DFT results

compound & symmetry & method & density of states within about 0.2 eV of the Fermi energy [states/eV per atom] & Voigt–Reuss–Hill shear modulus [GPa] & Hill-averaged Young's modulus [GPa] & C$_{11}$ [GPa] & C$_{12}$ [GPa] & C$_{13}$ [GPa] \\
\hline
CaYAg$_2$Ge$_2$ & P$\bar{3}$m1, trigonal & HSEsol & 0.390 & 43.25 & 106.9 & 162.2 & 49.09 & 37.90 \\